low-density a-InGaZnO4 model with ρ = 5.24 g·cm⁻³, nearest metal to an H on metal at interstitial H (charge -1) by LAK ΔSCF on r²SCAN geometries (remark: not checked against measurements; a learned potential made the glass; most sites probably have a lower form) → scatter (1σ) of the core-level Ga 2p binding-energy shift (over 10 sites where that is Ga) 0.26 eV